Relaxed structures from a DFT study of Si2H6 adsorbed on Si-terminated NiSi2(111) precovered with 15.6 Ni per nm²

They can include metastable forms and reference structures, such as a clean host or a free molecule. Learned potentials proposed many of the starting structures, and made any amorphous part.

A slab (H6Ni54Si74), relaxed in rev-vdW-DF2 with the first 54 atoms held:
134
Lattice="11.5344 0 0 -5.7672 9.9891 0 0 0 30" pbc="T T F"
Si 0 2.22 6
Si 3.845 2.22 6
Si 7.69 2.22 6
Si -1.922 5.55 6
Si 1.922 5.55 6
Si 5.767 5.55 6
Si -3.845 8.879 6
Si 0 8.879 6
Si 3.845 8.879 6
Ni 1.922 1.11 6.785
Ni 5.767 1.11 6.785
Ni 9.612 1.11 6.785
Ni 0 4.44 6.785
Ni 3.845 4.44 6.785
Ni 7.69 4.44 6.785
Ni -1.922 7.769 6.785
Ni 1.922 7.769 6.785
Ni 5.767 7.769 6.785
Si 0 0 7.57
Si 3.845 0 7.57
Si 7.69 0 7.57
Si -1.922 3.33 7.57
Si 1.922 3.33 7.57
Si 5.767 3.33 7.57
Si -3.845 6.659 7.57
Si 0 6.659 7.57
Si 3.845 6.659 7.57
Si 1.922 1.11 9.139
Si 5.767 1.11 9.139
Si 9.612 1.11 9.139
Si 0 4.44 9.139
Si 3.845 4.44 9.139
Si 7.69 4.44 9.139
Si -1.922 7.769 9.139
Si 1.922 7.769 9.139
Si 5.767 7.769 9.139
Ni 0 0 9.924
Ni 3.845 0 9.924
Ni 7.69 0 9.924
Ni -1.922 3.33 9.924
Ni 1.922 3.33 9.924
Ni 5.767 3.33 9.924
Ni -3.845 6.659 9.924
Ni 0 6.659 9.924
Ni 3.845 6.659 9.924
Si 0 2.22 10.709
Si 3.845 2.22 10.709
Si 7.69 2.22 10.709
Si -1.922 5.55 10.709
Si 1.922 5.55 10.709
Si 5.767 5.55 10.709
Si -3.845 8.879 10.709
Si 0 8.879 10.709
Si 3.845 8.879 10.709
Si -1.909 3.322 12.284
Si 1.936 3.325 12.28
Si 5.784 3.32 12.288
Si -3.834 6.65 12.289
Si 3.856 6.65 12.28
Si 0.016 6.65 12.285
Si -5.759 9.984 12.294
Si -1.909 9.984 12.29
Si 1.936 9.981 12.284
Ni 0.013 2.224 13.044
Ni 3.856 2.218 13.043
Ni 7.711 2.207 13.04
Ni -1.91 5.537 13.037
Ni 1.941 5.538 13.043
Ni 5.774 5.541 13.043
Ni -3.831 8.871 13.04
Ni 0.017 8.874 13.037
Ni 3.848 8.866 13.044
Si 1.928 1.106 13.925
Si 5.783 1.112 13.919
Si 9.635 1.097 13.93
Si 7.696 4.425 13.919
Si -1.902 7.758 13.916
Si 5.773 7.766 13.925
Si 0.011 4.441 13.96
Si 3.866 4.427 13.969
Si 1.927 7.759 13.96
Si 0.012 2.241 15.398
Si 3.845 2.199 15.389
Si 7.735 2.193 15.4
Si -1.934 5.529 15.379
Si 1.959 5.528 15.367
Si 5.786 5.559 15.389
Si -3.818 8.864 15.391
Si 0.012 8.899 15.379
Si 3.833 8.858 15.398
Ni 1.914 1.093 16.167
Ni 5.799 1.13 16.157
Ni 9.664 1.08 16.172
Ni 3.9 4.409 16.244
Ni 7.688 4.402 16.157
Ni 0.019 4.468 16.228
Ni -1.884 7.747 16.154
Ni 1.907 7.738 16.228
Ni 5.778 7.785 16.166
Ni 3.855 2.189 17.6
Ni 7.735 2.194 17.627
Ni 0.01 2.26 17.619
Ni -1.94 5.513 17.592
Ni 1.988 5.511 17.552
Ni 5.8 5.556 17.599
Ni -3.812 8.86 17.608
Ni 0.023 8.913 17.592
Ni 3.814 8.852 17.619
Si -0.002 6.661 17.857
Si 1.951 3.314 18.149
Si 5.787 3.318 18.064
Si 3.874 6.643 18.145
Si -5.757 9.983 18.064
Si -3.825 6.654 18.238
Si -1.908 9.975 18.237
Si -1.887 3.334 18.266
Si 1.937 9.956 18.269
Ni 1.921 1.097 18.713
Ni 5.785 1.113 18.72
Ni 9.647 1.09 18.724
Ni 7.696 4.423 18.72
Ni -1.875 7.742 18.695
Ni 5.778 7.777 18.713
Ni 3.864 4.429 18.848
Ni 0.073 4.534 18.815
Ni 1.879 7.658 18.816
H 4.374 4.139 20.288
H 0.235 4.446 20.331
Si 1.204 5.966 20.34
H 2.036 7.567 20.331
Si 3.128 4.854 21.122
H 0.312 6.482 21.433
H 2.761 3.665 21.955
H 3.973 5.768 21.955

A slab (H6Ni54Si74), relaxed in rev-vdW-DF2 with the first 54 atoms held:
134
Lattice="11.5344 0 0 -5.7672 9.9891 0 0 0 30" pbc="T T F"
Si 0 2.22 6
Si 3.845 2.22 6
Si 7.69 2.22 6
Si -1.922 5.55 6
Si 1.922 5.55 6
Si 5.767 5.55 6
Si -3.845 8.879 6
Si 0 8.879 6
Si 3.845 8.879 6
Ni 1.922 1.11 6.785
Ni 5.767 1.11 6.785
Ni 9.612 1.11 6.785
Ni 0 4.44 6.785
Ni 3.845 4.44 6.785
Ni 7.69 4.44 6.785
Ni -1.922 7.769 6.785
Ni 1.922 7.769 6.785
Ni 5.767 7.769 6.785
Si 0 0 7.57
Si 3.845 0 7.57
Si 7.69 0 7.57
Si -1.922 3.33 7.57
Si 1.922 3.33 7.57
Si 5.767 3.33 7.57
Si -3.845 6.659 7.57
Si 0 6.659 7.57
Si 3.845 6.659 7.57
Si 1.922 1.11 9.139
Si 5.767 1.11 9.139
Si 9.612 1.11 9.139
Si 0 4.44 9.139
Si 3.845 4.44 9.139
Si 7.69 4.44 9.139
Si -1.922 7.769 9.139
Si 1.922 7.769 9.139
Si 5.767 7.769 9.139
Ni 0 0 9.924
Ni 3.845 0 9.924
Ni 7.69 0 9.924
Ni -1.922 3.33 9.924
Ni 1.922 3.33 9.924
Ni 5.767 3.33 9.924
Ni -3.845 6.659 9.924
Ni 0 6.659 9.924
Ni 3.845 6.659 9.924
Si 0 2.22 10.709
Si 3.845 2.22 10.709
Si 7.69 2.22 10.709
Si -1.922 5.55 10.709
Si 1.922 5.55 10.709
Si 5.767 5.55 10.709
Si -3.845 8.879 10.709
Si 0 8.879 10.709
Si 3.845 8.879 10.709
Si -1.908 3.321 12.28
Si 1.933 3.32 12.286
Si 5.784 3.321 12.289
Si -3.825 6.656 12.294
Si 0.014 6.652 12.284
Si 3.859 6.654 12.289
Si -5.754 9.984 12.28
Si -1.907 9.981 12.284
Si 1.933 9.98 12.288
Ni 0.007 2.209 13.043
Ni 3.86 2.207 13.037
Ni 7.709 2.212 13.043
Ni -1.897 5.537 13.043
Ni 1.933 5.544 13.038
Ni 5.781 5.542 13.04
Ni -3.829 8.886 13.043
Ni 0.006 8.866 13.04
Ni 3.862 8.876 13.044
Si 5.787 1.095 13.92
Si 3.852 4.428 13.918
Si 7.711 4.438 13.924
Si -1.92 7.756 13.93
Si 1.931 7.772 13.919
Si 5.791 7.766 13.924
Si 1.936 1.112 13.961
Si 9.617 1.098 13.966
Si 0.021 4.429 13.959
Si -0.01 2.2 15.366
Si 3.885 2.196 15.382
Si 7.7 2.231 15.387
Si -1.879 5.528 15.397
Si 5.771 5.534 15.39
Si 1.938 5.572 15.381
Si -3.826 8.902 15.397
Si -0.019 8.852 15.402
Si 3.875 8.855 15.387
Ni 1.937 1.141 16.23
Ni 5.81 1.071 16.159
Ni 9.596 1.075 16.241
Ni 0.058 4.409 16.228
Ni 3.844 4.418 16.156
Ni 7.719 4.456 16.165
Ni -1.938 7.737 16.173
Ni 1.927 7.793 16.159
Ni 5.816 7.753 16.165
Ni -0.037 2.184 17.551
Ni 3.892 2.18 17.595
Ni 7.688 2.228 17.598
Ni -1.86 5.524 17.619
Ni 5.764 5.53 17.607
Ni 1.928 5.585 17.594
Ni 3.863 8.847 17.597
Ni -3.819 8.922 17.619
Ni -0.024 8.85 17.63
Si 1.957 3.332 17.857
Si 9.615 3.314 18.142
Si -3.822 6.655 18.058
Si 1.931 9.977 18.051
Si 5.772 9.972 18.132
Si 5.78 3.323 18.239
Si 3.864 6.645 18.239
Si 3.838 0.006 18.293
Si 0.017 6.626 18.284
Ni 5.793 1.092 18.72
Ni 3.829 4.413 18.696
Ni 7.71 4.448 18.711
Ni -1.93 7.748 18.727
Ni 1.934 7.774 18.721
Ni 5.799 7.758 18.711
Ni 9.622 1.097 18.844
Ni 1.872 1.205 18.816
Ni 0.073 4.329 18.814
H 9.14 0.765 20.285
H 1.726 1.114 20.332
Si 0.747 2.634 20.341
H -0.07 4.234 20.331
Si 10.354 1.527 21.121
H 1.64 3.144 21.438
H 9.496 2.45 21.93
H 10.722 0.354 21.977

A slab (H6Ni54Si74), relaxed in rev-vdW-DF2 with the first 54 atoms held:
134
Lattice="11.5344 0 0 -5.7672 9.9891 0 0 0 30" pbc="T T F"
Si 0 2.22 6
Si 3.845 2.22 6
Si 7.69 2.22 6
Si -1.922 5.55 6
Si 1.922 5.55 6
Si 5.767 5.55 6
Si -3.845 8.879 6
Si 0 8.879 6
Si 3.845 8.879 6
Ni 1.922 1.11 6.785
Ni 5.767 1.11 6.785
Ni 9.612 1.11 6.785
Ni 0 4.44 6.785
Ni 3.845 4.44 6.785
Ni 7.69 4.44 6.785
Ni -1.922 7.769 6.785
Ni 1.922 7.769 6.785
Ni 5.767 7.769 6.785
Si 0 0 7.57
Si 3.845 0 7.57
Si 7.69 0 7.57
Si -1.922 3.33 7.57
Si 1.922 3.33 7.57
Si 5.767 3.33 7.57
Si -3.845 6.659 7.57
Si 0 6.659 7.57
Si 3.845 6.659 7.57
Si 1.922 1.11 9.139
Si 5.767 1.11 9.139
Si 9.612 1.11 9.139
Si 0 4.44 9.139
Si 3.845 4.44 9.139
Si 7.69 4.44 9.139
Si -1.922 7.769 9.139
Si 1.922 7.769 9.139
Si 5.767 7.769 9.139
Ni 0 0 9.924
Ni 3.845 0 9.924
Ni 7.69 0 9.924
Ni -1.922 3.33 9.924
Ni 1.922 3.33 9.924
Ni 5.767 3.33 9.924
Ni -3.845 6.659 9.924
Ni 0 6.659 9.924
Ni 3.845 6.659 9.924
Si 0 2.22 10.709
Si 3.845 2.22 10.709
Si 7.69 2.22 10.709
Si -1.922 5.55 10.709
Si 1.922 5.55 10.709
Si 5.767 5.55 10.709
Si -3.845 8.879 10.709
Si 0 8.879 10.709
Si 3.845 8.879 10.709
Si -1.907 3.325 12.286
Si 1.932 3.319 12.291
Si 5.782 3.325 12.282
Si 0.012 6.65 12.284
Si -3.83 6.652 12.284
Si 3.86 6.65 12.283
Si -5.751 9.979 12.285
Si -1.91 9.979 12.284
Si 1.939 9.981 12.296
Ni 0.005 2.206 13.04
Ni 3.864 2.209 13.036
Ni 7.705 2.226 13.042
Ni -1.907 5.543 13.047
Ni 1.935 5.546 13.038
Ni 5.78 5.541 13.037
Ni -3.829 8.871 13.045
Ni 0.004 8.864 13.044
Ni 3.871 8.864 13.043
Si 1.931 1.114 13.916
Si 5.793 1.099 13.92
Si 9.614 1.094 13.931
Si 0.02 4.422 13.922
Si 3.85 4.428 13.912
Si 1.941 7.77 13.924
Si 7.704 4.444 13.961
Si -1.917 7.757 13.973
Si 5.79 7.755 13.959
Si -0.026 2.187 15.404
Si 3.886 2.195 15.382
Si 7.71 2.243 15.396
Si -1.873 5.523 15.386
Si 5.753 5.526 15.369
Si 1.934 5.569 15.389
Si -3.834 8.914 15.378
Si 0.005 8.861 15.387
Si 3.892 8.856 15.4
Ni 5.819 1.092 16.161
Ni 9.588 1.072 16.177
Ni 1.935 1.153 16.155
Ni 0.057 4.396 16.161
Ni 3.83 4.408 16.151
Ni 7.701 4.478 16.229
Ni -1.931 7.75 16.244
Ni 5.83 7.726 16.228
Ni 1.955 7.789 16.166
Ni -0.032 2.182 17.633
Ni 3.869 2.185 17.599
Ni 7.714 2.265 17.617
Ni -1.863 5.509 17.589
Ni 5.724 5.512 17.572
Ni 1.92 5.568 17.609
Ni 3.917 8.843 17.626
Ni -3.847 8.931 17.578
Ni -0.002 8.854 17.594
Si -3.806 6.665 17.713
Si 1.918 3.311 18.038
Si 1.95 9.983 18.037
Si 5.776 3.305 18.177
Si 3.848 6.649 18.212
Si 0 6.662 18.245
Si -1.902 9.958 18.199
Si 9.599 3.337 18.31
Si 5.782 9.946 18.33
Ni 1.94 1.113 18.716
Ni 5.801 1.087 18.704
Ni 9.601 1.086 18.728
Ni 0.026 4.422 18.723
Ni 3.825 4.407 18.694
Ni 1.937 7.787 18.715
Ni 7.642 4.547 18.798
Ni 5.868 7.647 18.812
Ni -1.969 7.726 18.829
H 7.696 4.53 20.319
Si 6.891 6.156 20.343
H 6.033 7.738 20.328
H -1.689 8.179 20.294
Si -2.667 7.16 21.133
H 5.963 5.649 21.408
H -1.719 6.169 21.732
H -2.971 8.209 22.162

A slab (H6Ni54Si74), relaxed in rev-vdW-DF2 with the first 54 atoms held:
134
Lattice="11.5344 0 0 -5.7672 9.9891 0 0 0 30" pbc="T T F"
Si 0 2.22 6
Si 3.845 2.22 6
Si 7.69 2.22 6
Si -1.922 5.55 6
Si 1.922 5.55 6
Si 5.767 5.55 6
Si -3.845 8.879 6
Si 0 8.879 6
Si 3.845 8.879 6
Ni 1.922 1.11 6.785
Ni 5.767 1.11 6.785
Ni 9.612 1.11 6.785
Ni 0 4.44 6.785
Ni 3.845 4.44 6.785
Ni 7.69 4.44 6.785
Ni -1.922 7.769 6.785
Ni 1.922 7.769 6.785
Ni 5.767 7.769 6.785
Si 0 0 7.57
Si 3.845 0 7.57
Si 7.69 0 7.57
Si -1.922 3.33 7.57
Si 1.922 3.33 7.57
Si 5.767 3.33 7.57
Si -3.845 6.659 7.57
Si 0 6.659 7.57
Si 3.845 6.659 7.57
Si 1.922 1.11 9.139
Si 5.767 1.11 9.139
Si 9.612 1.11 9.139
Si 0 4.44 9.139
Si 3.845 4.44 9.139
Si 7.69 4.44 9.139
Si -1.922 7.769 9.139
Si 1.922 7.769 9.139
Si 5.767 7.769 9.139
Ni 0 0 9.924
Ni 3.845 0 9.924
Ni 7.69 0 9.924
Ni -1.922 3.33 9.924
Ni 1.922 3.33 9.924
Ni 5.767 3.33 9.924
Ni -3.845 6.659 9.924
Ni 0 6.659 9.924
Ni 3.845 6.659 9.924
Si 0 2.22 10.709
Si 3.845 2.22 10.709
Si 7.69 2.22 10.709
Si -1.922 5.55 10.709
Si 1.922 5.55 10.709
Si 5.767 5.55 10.709
Si -3.845 8.879 10.709
Si 0 8.879 10.709
Si 3.845 8.879 10.709
Si -1.907 3.324 12.284
Si 1.937 3.324 12.284
Si 5.782 3.326 12.291
Si -3.828 6.65 12.285
Si 3.857 6.649 12.286
Si 0.015 6.651 12.284
Si -5.752 9.979 12.296
Si -1.907 9.981 12.283
Si 1.935 9.979 12.282
Ni 0.016 2.224 13.044
Ni 3.855 2.211 13.038
Ni 7.709 2.209 13.036
Ni -1.907 5.54 13.045
Ni 1.936 5.539 13.047
Ni 5.782 5.552 13.04
Ni -3.819 8.864 13.043
Ni 0.014 8.873 13.037
Ni 3.848 8.863 13.042
Si 1.931 1.093 13.924
Si 5.78 1.111 13.912
Si 9.634 1.093 13.92
Si 3.87 4.431 13.922
Si 7.691 4.43 13.916
Si 5.783 7.775 13.931
Si 0.014 4.441 13.973
Si -1.898 7.756 13.959
Si 1.926 7.755 13.961
Si 0.019 2.224 15.388
Si 3.835 2.2 15.389
Si 7.733 2.197 15.382
Si -1.946 5.523 15.378
Si 1.971 5.52 15.386
Si 5.783 5.589 15.405
Si 3.836 8.85 15.396
Si -3.8 8.85 15.4
Si 0.014 8.903 15.369
Ni 1.922 1.071 16.166
Ni 5.789 1.139 16.151
Ni 9.654 1.073 16.161
Ni 3.912 4.412 16.161
Ni 7.66 4.407 16.155
Ni 0.014 4.456 16.244
Ni -1.853 7.736 16.227
Ni 1.896 7.74 16.229
Ni 5.789 7.809 16.177
Ni 0.023 2.234 17.594
Ni 3.829 2.212 17.609
Ni 7.733 2.216 17.599
Ni -1.967 5.525 17.577
Ni 1.989 5.518 17.589
Ni 5.785 5.596 17.633
Ni -3.776 8.834 17.625
Ni 3.819 8.835 17.617
Ni 0.012 8.936 17.573
Si 0.016 6.623 17.712
Si 5.783 3.343 18.039
Si -5.747 9.968 18.037
Si 3.856 0.002 18.213
Si 7.717 0.004 18.176
Si -1.884 3.327 18.2
Si 1.921 3.328 18.245
Si -3.799 6.668 18.328
Si 3.833 6.667 18.312
Ni 1.915 1.088 18.716
Ni 5.787 1.143 18.695
Ni 9.65 1.092 18.704
Ni 3.874 4.426 18.723
Ni 7.697 4.423 18.716
Ni 5.784 7.79 18.728
Ni 0.016 4.502 18.829
Ni -1.765 7.743 18.812
Ni 1.807 7.757 18.798
H -0.237 4.034 20.294
H -1.762 7.561 20.328
Si 0.037 7.605 20.343
H 1.848 7.717 20.319
Si 0.149 5.392 21.135
H 0.013 8.662 21.407
H 1.476 5.064 21.743
H -0.92 5.133 22.155

A slab (H6Ni54Si74), relaxed in rev-vdW-DF2 with the first 54 atoms held:
134
Lattice="11.5344 0 0 -5.7672 9.9891 0 0 0 30" pbc="T T F"
Si 0 2.22 6
Si 3.845 2.22 6
Si 7.69 2.22 6
Si -1.922 5.55 6
Si 1.922 5.55 6
Si 5.767 5.55 6
Si -3.845 8.879 6
Si 0 8.879 6
Si 3.845 8.879 6
Ni 1.922 1.11 6.785
Ni 5.767 1.11 6.785
Ni 9.612 1.11 6.785
Ni 0 4.44 6.785
Ni 3.845 4.44 6.785
Ni 7.69 4.44 6.785
Ni -1.922 7.769 6.785
Ni 1.922 7.769 6.785
Ni 5.767 7.769 6.785
Si 0 0 7.57
Si 3.845 0 7.57
Si 7.69 0 7.57
Si -1.922 3.33 7.57
Si 1.922 3.33 7.57
Si 5.767 3.33 7.57
Si -3.845 6.659 7.57
Si 0 6.659 7.57
Si 3.845 6.659 7.57
Si 1.922 1.11 9.139
Si 5.767 1.11 9.139
Si 9.612 1.11 9.139
Si 0 4.44 9.139
Si 3.845 4.44 9.139
Si 7.69 4.44 9.139
Si -1.922 7.769 9.139
Si 1.922 7.769 9.139
Si 5.767 7.769 9.139
Ni 0 0 9.924
Ni 3.845 0 9.924
Ni 7.69 0 9.924
Ni -1.922 3.33 9.924
Ni 1.922 3.33 9.924
Ni 5.767 3.33 9.924
Ni -3.845 6.659 9.924
Ni 0 6.659 9.924
Ni 3.845 6.659 9.924
Si 0 2.22 10.709
Si 3.845 2.22 10.709
Si 7.69 2.22 10.709
Si -1.922 5.55 10.709
Si 1.922 5.55 10.709
Si 5.767 5.55 10.709
Si -3.845 8.879 10.709
Si 0 8.879 10.709
Si 3.845 8.879 10.709
Si -1.908 3.322 12.284
Si 1.934 3.32 12.284
Si 5.782 3.32 12.283
Si -3.828 6.649 12.286
Si 0.011 6.649 12.284
Si 3.86 6.652 12.296
Si -5.752 9.983 12.285
Si -1.912 9.977 12.291
Si 1.937 9.983 12.283
Ni 0.015 2.213 13.045
Ni 3.858 2.215 13.036
Ni 7.701 2.211 13.037
Ni -1.906 5.54 13.047
Ni 1.926 5.535 13.044
Ni 5.793 5.534 13.042
Ni -3.84 8.864 13.04
Ni 0.019 8.866 13.038
Ni 3.86 8.885 13.043
Si 1.943 1.092 13.918
Si 5.773 1.096 13.912
Si 3.862 4.44 13.921
Si -1.914 7.771 13.92
Si 1.949 7.759 13.922
Si 5.769 7.753 13.931
Si 9.624 1.113 13.96
Si 0.005 4.426 13.973
Si 7.714 4.426 13.96
Si 0.048 2.187 15.38
Si 3.86 2.236 15.384
Si 7.674 2.196 15.369
Si 1.924 5.534 15.387
Si 5.812 5.525 15.396
Si -1.907 5.581 15.384
Si -3.872 8.845 15.404
Si 0.041 8.848 15.387
Si 3.865 8.903 15.399
Ni 1.982 1.065 16.157
Ni 5.753 1.073 16.151
Ni 9.62 1.148 16.229
Ni -0.004 4.41 16.244
Ni 7.753 4.398 16.228
Ni 3.873 4.457 16.162
Ni 5.742 7.73 16.177
Ni -1.912 7.808 16.16
Ni 1.978 7.753 16.165
Ni 0.058 2.164 17.579
Ni 3.845 2.233 17.602
Ni 7.647 2.177 17.572
Ni 1.916 5.53 17.594
Ni 5.833 5.514 17.618
Ni -1.913 5.594 17.587
Ni -3.878 8.841 17.633
Ni 0.026 8.838 17.606
Ni 3.869 8.93 17.624
Si -1.883 3.33 17.712
Si 3.87 6.655 18.036
Si -1.926 9.965 18.038
Si 1.922 3.331 18.202
Si 5.767 3.317 18.201
Si 0.02 6.626 18.244
Si 1.933 9.965 18.191
Si 11.522 0.004 18.327
Si 7.705 6.613 18.312
Ni 1.95 1.094 18.717
Ni 5.746 1.077 18.695
Ni 3.855 4.454 18.708
Ni 1.958 7.746 18.711
Ni 5.757 7.742 18.727
Ni -1.91 7.77 18.723
Ni 9.569 1.228 18.811
Ni 7.777 4.317 18.799
Ni -0.046 4.391 18.829
H 9.683 1.301 20.333
Si 8.793 2.861 20.343
H 0.486 4.437 20.294
H 7.834 4.405 20.317
Si -0.86 4.029 21.14
H 7.88 2.329 21.408
H -1.227 5.322 21.797
H -0.089 3.195 22.12

A slab (H6Ni54Si74), relaxed in rev-vdW-DF2 with the first 54 atoms held:
134
Lattice="11.5344 0 0 -5.7672 9.9891 0 0 0 30" pbc="T T F"
Si 0 2.22 6
Si 3.845 2.22 6
Si 7.69 2.22 6
Si -1.922 5.55 6
Si 1.922 5.55 6
Si 5.767 5.55 6
Si -3.845 8.879 6
Si 0 8.879 6
Si 3.845 8.879 6
Ni 1.922 1.11 6.785
Ni 5.767 1.11 6.785
Ni 9.612 1.11 6.785
Ni 0 4.44 6.785
Ni 3.845 4.44 6.785
Ni 7.69 4.44 6.785
Ni -1.922 7.769 6.785
Ni 1.922 7.769 6.785
Ni 5.767 7.769 6.785
Si 0 0 7.57
Si 3.845 0 7.57
Si 7.69 0 7.57
Si -1.922 3.33 7.57
Si 1.922 3.33 7.57
Si 5.767 3.33 7.57
Si -3.845 6.659 7.57
Si 0 6.659 7.57
Si 3.845 6.659 7.57
Si 1.922 1.11 9.139
Si 5.767 1.11 9.139
Si 9.612 1.11 9.139
Si 0 4.44 9.139
Si 3.845 4.44 9.139
Si 7.69 4.44 9.139
Si -1.922 7.769 9.139
Si 1.922 7.769 9.139
Si 5.767 7.769 9.139
Ni 0 0 9.924
Ni 3.845 0 9.924
Ni 7.69 0 9.924
Ni -1.922 3.33 9.924
Ni 1.922 3.33 9.924
Ni 5.767 3.33 9.924
Ni -3.845 6.659 9.924
Ni 0 6.659 9.924
Ni 3.845 6.659 9.924
Si 0 2.22 10.709
Si 3.845 2.22 10.709
Si 7.69 2.22 10.709
Si -1.922 5.55 10.709
Si 1.922 5.55 10.709
Si 5.767 5.55 10.709
Si -3.845 8.879 10.709
Si 0 8.879 10.709
Si 3.845 8.879 10.709
Si -1.908 3.326 12.289
Si 1.931 3.325 12.28
Si 5.787 3.329 12.285
Si -3.826 6.653 12.283
Si 0.01 6.655 12.279
Si 3.862 6.653 12.287
Si -5.755 9.976 12.296
Si -1.913 9.984 12.279
Si 1.94 9.984 12.278
Ni 0.018 2.214 13.047
Ni 3.854 2.22 13.03
Ni 7.705 2.208 13.043
Ni 1.929 5.543 13.038
Ni 5.794 5.554 13.043
Ni 0.017 8.879 13.03
Ni -1.906 5.551 13.051
Ni -3.823 8.861 13.051
Ni 3.848 8.87 13.053
Si 1.938 1.089 13.918
Si 5.774 1.123 13.928
Si 9.63 1.099 13.939
Si 3.879 4.446 13.898
Si 7.702 4.422 13.924
Si 1.942 7.758 13.949
Si 5.769 7.774 13.941
Si 0.005 4.434 13.956
Si -1.898 7.767 13.955
Si 0.052 8.902 15.325
Si 0.027 2.211 15.393
Si 3.841 2.243 15.353
Si 7.709 2.184 15.396
Si 1.971 5.507 15.356
Si -1.957 5.553 15.386
Si 5.826 5.577 15.407
Si -3.846 8.833 15.404
Si 3.837 8.881 15.427
Ni 3.922 4.459 16.14
Ni 1.952 1.059 16.159
Ni 5.749 1.124 16.191
Ni 9.649 1.104 16.187
Ni 7.708 4.388 16.172
Ni -0.019 4.458 16.221
Ni 1.933 7.714 16.219
Ni -1.852 7.791 16.227
Ni 5.753 7.793 16.192
Si 0.027 6.619 17.38
Ni 0.071 8.928 17.516
Ni 0.036 2.235 17.607
Ni 7.688 2.177 17.622
Ni 3.842 2.274 17.553
Ni 1.995 5.504 17.552
Ni -1.972 5.573 17.608
Ni 5.827 5.582 17.634
Ni -3.78 8.783 17.639
Si 3.847 0.026 17.723
Ni 3.777 8.842 17.675
Si -1.902 3.319 18.109
Si 5.793 3.337 18.094
Si -5.739 9.963 18.116
Si 3.839 6.664 18.196
Si 7.714 0.001 18.293
Si 1.929 3.321 18.284
Si -3.776 6.673 18.459
Ni 1.973 1.073 18.657
Ni 9.652 1.103 18.719
Ni 3.883 4.441 18.694
Ni 7.713 4.414 18.727
Ni 5.778 7.773 18.731
Ni 5.709 1.089 18.78
Ni 0.005 4.514 18.762
Ni -1.568 7.659 18.932
Ni 1.629 7.657 18.916
Si -0.131 9.159 19.957
Si 0.05 6.315 20.091
H -1.709 8.534 20.249
H 5.24 0.818 20.253
H 0.258 4.627 20.298
H 1.663 6.854 20.282
H 0.368 8.954 21.351
H -0.278 6.501 21.542
